{"formula": "TmCoCl", "sg": "P3̄m1, no. 164", "case": "start: r²SCAN", "xc": "G0W0 from r2SCAN", "inelastic lifetime τ of 2 eV electrons in the G0W0 approximation [fs]": 4.9, "electron IMFP at 2 eV (G0W0) [nm]": 1.2, "τh at 2 eV (G₀W₀) [fs]": 7.8, "inelastic mean free path (IMFP) of 2 eV holes from G₀W₀ [nm]": 1.0, "electron IMFP at 5 eV (G0W0) [nm]": 0.6, "single-shot GW IMFP of majority-spin electrons divided by that of minority-spin electrons at 2 eV": 1.5}